Calculated properties

Mg2SnP2 in #115 was studied in r2SCAN, where its average volume per atom equals 21.1 A^3/atom.
Within LDA, the point defect Sb_Se (site 2 of 3) in TiSSe in #156 (doped with 16.7% antimony) is found to have a density of states within about 0.4 eV of the Fermi energy of 0.349 states/eV per atom.
the Nb2WMo2 (100) surface in #12 (13.0 Å thin film) was studied in PBEsol, where its density of states within about 0.2 eV of the Fermi energy equals 0.660 states/eV per atom.
Within HSE06, a sheet of Mo2Se2STe is found to have a calculated band gap of 1.87 eV.
The (110) surface of CrTaO4 in I41md (7.0 Å film) was studied in HSE06, where its VBM depth below vacuum equals 8.13 eV.
A slab model of the (110) surface of Mo (about 9 Å thick, with tungsten in place of the outermost molybdenum) was studied in revPBE, where its density of states within about 0.2 eV of the Fermi energy equals 0.770 states/eV per atom.
Within MACE-MPA-0 (machine-learned potential), the Ni3Sn4 (110) surface in #12 (7.6 Å thin film) is found to have a γ_surf of 0.99 J m-2.
Within optB88-vdW, a neutral N vacancy (next to 1 Al and 3 In) in InAlN2 in P3m1 (36-atom cell) (remark: doubtful) is found to have a total spin magnetic moment of the cell of 0.398 μB and a largest local spin magnetic moment μ_spin of 0.021 μB.
Within rVV10, the point defect Cu_i⁰ in Ga3AsSb2 in #156 (24-atom supercell) is found to have a density of states within about 0.4 eV of the Fermi energy of 0.138 states/eV per atom.
Hg2InGa3Se8 in #5 was studied in LDA (remark: doubtful: it includes the strain energy of another functional's geometry), where its ΔEf equals -0.46 eV per atom.
Hf substituting for Li in LiGa3 in Pm-3m (1 in 8) was studied in r2SCAN, where its lattice constant a equals 4.006 angstrom, its avg. dopant–NN distance (12 neighbors) equals 2.885 angstrom and its change in average atomic volume equals 0.225 %.
the zinc-blende CdS (110) surface in #216 (18.6 Å thin film) was studied in HSE06@PBE, where its VBM depth below vacuum equals 6.64 eV. Experimentally, CdS (phase not stated) has an ionisation energy of 6.7 eV (single crystal, (110) face, 1x1 surface).
the ferroelectric LiNbO3 (11-20) surface (5.2 Å thin film) was studied in PBE, where its VBM depth below vacuum equals 6.33 eV.
The point defect v_Ta⁰ in TaSi4C5 in #156 (pure-element reservoirs, 40-atom supercell) was studied in PET-MAD-S 1.6 (machine-learned potential), where its energy of formation equals 4.13 eV.
Within r2SCAN, the GaSnTe2 (110) surface in #123 (15.2 Å thin film) is found to have a density of states within about 0.2 eV of the Fermi energy of 0.455 states/eV per atom.
Within PBEsol, the point defect Ba_Pb in PbF2 in #225 (1-in-8 replacement) is found to have a substitution energy of -4.58 eV.